First-principles data

crystal  system  functional  remark  initial-state contribution to the defect-induced N 1s binding-energy shift of an atom 2.9 Å from the defect's center [eV]  defect-induced N 1s BE shift without final-state effects (one atom 3.0 Å from the defect center, 3rd highest signed value of the 3 site types there) [eV]  initial-state contribution to the defect-induced N 1s binding-energy shift ΔE_B of an individual atom 3.0 Å from the defect center (algebraically 2nd highest of 3 distinct shifts at that distance) [eV]  initial-state contribution to the defect-induced N 1s binding-energy shift ΔE_B of an individual atom 3.0 Å from the defect center (algebraically largest of 3 distinct shifts at that distance) [eV]  initial-state contribution to the defect-induced Ga 2p binding-energy shift of an atom 3.1 Å from the defect's center [eV]  initial-state contribution to the defect-induced N 1s binding-energy shift of an atom 3.1 Å from the defect's center [eV]
Si3N4 on polar GaN surfaces  N dangling bond (backed by two Si and one Ga) (charge +1; 1.3 Å into the amorphous Si3N4 from the interface at the Ga face (0001) of GaN; nearest its centre are N at 0.0 Å, Si at 1.7 Å and Si at 1.8 Å) in a stack  PBEsol on HSE06 geometries  atoms' shifts narrowly missed their lab check; one small model of the interface; includes a wider rearrangement of the stack  0.37  -0.07  0.10  0.24  0.80  0.11